First-principles data

crystal & space group & system & method & remark & result \\
\hline
α-quartz O$_2$Si & P3$_2$21, #154 & C–vacancy complex (C$_{Si}$–V$_{O}$), total spin moment of 0 μB in the +2 charge state and 1 μB in the +1 charge state, with a metastable structure in the +2 charge state & r2SCAN & one charge is never the lowest (negative U); this method missed its lab check & (1+/2+) double donor level above the valence band 2.16 eV; (1+/2+) double donor level below the conduction band 4.45 eV \\
S$_3$SeZn$_4$ & P$\bar{4}$3m, #215 & substitutional Nb on the Zn site, chemically ordered alloy & DD-RSH-CAM & less sure for a partly filled d or f shell & (2+/3+) triple donor level above the valence band 0.41 eV; (2+/3+) triple donor level below the conduction band 3.30 eV; (1+/2+) double donor level above the valence band 0.93 eV; (1+/2+) double donor level below the conduction band 2.77 eV; (0/1+) donor level above the valence band 2.91 eV; (0/1+) donor level below the conduction band 0.80 eV \\
Sb on S's site in free-standing monolayer 1T-PtS2 & - & - & r2SCAN+rVV10 & such values missed their lab check & (0/1+) donor level above the valence band 0.12 eV; (0/1+) donor level below the conduction band 1.94 eV; absolute (+1/0) transition level (vacuum level = 0) -6.56 eV; (1-/0) acceptor level above the valence band 1.04 eV; (1-/0) acceptor level below the conduction band 1.03 eV; absolute (0/-1) transition level (vacuum level = 0) -5.64 eV \\
Al$_4$AsSb$_3$ & P$\bar{4}$3m, #215 & interstitial Na atom, chemically ordered alloy & DD-RSH-CAM + a hydrogenic model with r2SCAN's band mass & a lower state may be missing; spin-orbit coupling matters here, and is left out; this method missed its lab check & (0/1+) donor level above the valence band 1.45 eV; (0/1+) donor level below the conduction band 0.02 eV \\
HfO$_4$Si & I4$_1$/amd, #141 & substitutional Ni on the Hf site, total magnetic moment 2 μB for q = 0 and 3 μB for q = -1 & HSE06 & - & (1-/0) acceptor level above the valence band 1.06 eV; (1-/0) acceptor level below the conduction band 6.18 eV \\
Al$_7$GaN$_8$ & Cm, #8 & substitutional P on the Ga site, chemically ordered alloy & r2SCAN with HSE06 band edges & the host's gap may be too narrow & (2-/0) transition level above the valence band 4.73 eV; (2-/0) transition level below the conduction band 0.50 eV \\
orthorhombic Sb$_2$Se$_3$ & Pnma, #62 & substitutional W on the Sb site, Wyckoff position 4c, coordinated by 5 Se at an average distance of 2.84 Å & r2SCAN+rVV10 with HSE06 band edges & spin-orbit coupling matters here, and is left out; less sure for a partly filled d or f shell; a charge may not be stable & (2-/1-) double acceptor level above the valence band 1.20 eV; (2-/1-) double acceptor level below the conduction band 0.21 eV \\
O$_3$PbZr & Pbam, #55 & substitutional Bi on the Zr site & HSE06 & spin-orbit coupling matters here, and is left out; the host's gap is unsure; this method missed its lab check & (1-/1+) transition level above the valence band 1.44 eV; (1-/1+) transition level below the conduction band 2.48 eV; (3-/1-) transition level above the valence band 3.45 eV; (3-/1-) transition level below the conduction band 0.48 eV \\
HfO$_4$Zr & Pc, #7 & oxygen divacancy (V$_{O}$–V$_{O}$), Hf2Zr1-coordinated O site (⟨d⟩ 2.11 Å) and Hf2Zr2-coordinated O site (⟨d⟩ 2.19 Å), net magnetization 1 μB at charge +3, 0 μB at charge +2, charge +3 in a metastable form & DD-r2SCAN & one charge is never the lowest (negative U); the pair isn't bound at some charges & (2+/3+) triple donor level above the valence band 3.98 eV; (2+/3+) triple donor level below the conduction band 2.35 eV \\
MgZn3Se4 & P-43m & Er on Mg's site, an ordered alloy & r2SCAN with HSE06 band edges + a hydrogenic model with r2SCAN's band mass & the host's gap may be too narrow; this method missed its lab check; 4f levels left out & (0/1+) donor level above the valence band 2.61 eV; (0/1+) donor level below the conduction band 0.03 eV \\
AlAs$_8$Ga$_7$ & F$\bar{4}$3m, #216 & substitutional Co on the Ga site, ordered compound, not a random alloy, Wyckoff site 4a, 4 × As at d$_{avg}$ = 2.46 Å & HSE06 & spin-orbit coupling matters here, and is left out; may be too deep; less sure for a partly filled d or f shell; this method missed its lab check & (1-/0) acceptor level above the valence band 0.20 eV; (1-/0) acceptor level below the conduction band 1.29 eV \\
rhombohedral LaAlO3 & R-3c & interstitial Au & DD-RSH-CAM & a lower state may be missing; spin-orbit coupling matters here, and is left out; less sure for a partly filled d or f shell; r2SCAN misplaces the host's 4f levels; the host's gap may be too wide; this method missed its lab check & (2+/3+) triple donor level above the valence band 2.56 eV; (2+/3+) triple donor level below the conduction band 3.86 eV; (1+/2+) double donor level above the valence band 2.81 eV; (1+/2+) double donor level below the conduction band 3.61 eV \\